Calculated properties

tetragonal gallium bismuth antimonide (Ga4Bi3Sb) [I-42m], (102) face | r2SCAN meta-GGA | surface energy σ: 0.4 J m-2
orthorhombic Ga2Mg3Sb2TeSe2 [Imm2], (031) face | r2SCAN+rVV10 | surface energy σ: 0.7 J m-2
tetragonal Zn2AsI [I-42d], (211) face | r2SCAN+rVV10 | surface energy σ: 0.5 J m-2
orthorhombic InCd2SbS2 [Imm2], (132) face | r2SCAN meta-GGA | surface energy σ: 0.4 J m-2
TaNbGeSi3 [P4mm], (102) surface | r2SCAN meta-GGA | surface energy σ: 1.9 J m-2
orthorhombic vanadium nitride (V3N) [Cmc21], (131) face | r2SCAN meta-GGA | surface energy σ: 2.4 J m-2
RaPbF6 [R-3], (41-50) surface | r2SCAN meta-GGA | surface energy σ: 0.3 J m-2
cubic calcium aluminum oxide (Ca3AlO) [Pm-3m], (211) face | r2SCAN meta-GGA | surface energy σ: 0.9 J m-2